Simulation summary

MGGAC run on PdTe2 (P-3m1) finished: average DOS within approximately ±0.2 eV of the Fermi level = 0.448 states/eV per atom, average vF = 5.966 10⁵ m/s
HSE12 run on MgGaB4 (P6/mmm, hexagonal) finished: average DOS within approximately ±0.2 eV of the Fermi level = 0.092 states/eV per atom
DFT-r2SCAN run on TiPd2Al (P6_3/mmc, hexagonal) finished: formation energy = -0.71 eV per atom
N12 run on CoNi3Ag2 (P3m1, trigonal) finished: theoretical band gap = 0.00 eV